r2SCAN gives CaPt2Si2 (space group I4/mmm) a unscreened plasma energy of free electrons of 5.39 eV, a least unscreened plasma energy over polarisations of 4.89 eV, a lowest plasmon of 18.10 eV, a plasmonic quality −ε1/ε2 at 633 nm of 0.61, a sunlight absorbed by an opaque piece of 36 % and a daylight through a 10 nm film of 44 %.
r2SCAN gives Sc4MgAl3 (space group P4/mmm) a unscreened plasma energy of free electrons of 3.59 eV, a lowest plasmon of 13.92 eV, a plasmonic quality −ε1/ε2 at 633 nm of 0.09, a sunlight absorbed by an opaque piece of 44 %, a daylight through a 10 nm film of 20 % and a width of hyperbolic range of 0.00 eV.
r2SCAN gives Rh2Zn2B (space group P4/mbm) a unscreened plasma energy of free electrons of 4.93 eV, a least unscreened plasma energy over polarisations of 2.91 eV, a lowest plasmon of 3.27 eV, a width of clear window above plasmon of 0.00 eV, a sunlight absorbed by an opaque piece of 46 % and a daylight through a 10 nm film of 27 %.
r2SCAN predicts that Fe2Rh3Pd (space group P4/mmm) has a unscreened plasma energy of free electrons of 5.28 eV, a least unscreened plasma energy over polarisations of 4.12 eV, a lowest plasmon of 8.57 eV, a plasmonic quality −ε1/ε2 at 633 nm of 0.17, a sunlight absorbed by an opaque piece of 35 % and a daylight through a 10 nm film of 16 %.
r2SCAN gives Ho5In3 (space group I4/mcm) a unscreened plasma energy of free electrons of 2.40 eV, a least unscreened plasma energy over polarisations of 1.85 eV, a lowest plasmon of 12.91 eV, a plasmonic quality −ε1/ε2 at 633 nm of 0.03, a sunlight absorbed by an opaque piece of 45 % and a daylight through a 10 nm film of 32 %.
r2SCAN predicts that Ca2Cu2Al (space group Immm) has a unscreened plasma energy of free electrons of 4.41 eV, a least unscreened plasma energy over polarisations of 2.86 eV, a lowest plasmon of 11.70 eV, a plasmonic quality −ε1/ε2 at 633 nm of 1.1, a sunlight absorbed by an opaque piece of 28 % and a daylight through a 10 nm film of 41 %.
r2SCAN predicts that Mg3Ag2 (space group I4/mmm) has a unscreened plasma energy of free electrons of 7.78 eV, a lowest plasmon of 9.11 eV, a plasmonic quality −ε1/ε2 at 633 nm of 0.94, a sunlight absorbed by an opaque piece of 21 %, a daylight through a 10 nm film of 20 % and a width of hyperbolic range of 0.00 eV.
r2SCAN predicts that Sc3Pd5Zn (space group P63/mcm) has a unscreened plasma energy of free electrons of 4.64 eV, a least unscreened plasma energy over polarisations of 4.52 eV, a lowest plasmon of 11.01 eV, a sunlight absorbed by an opaque piece of 39 %, a daylight through a 10 nm film of 36 % and a width of hyperbolic range of 0.00 eV.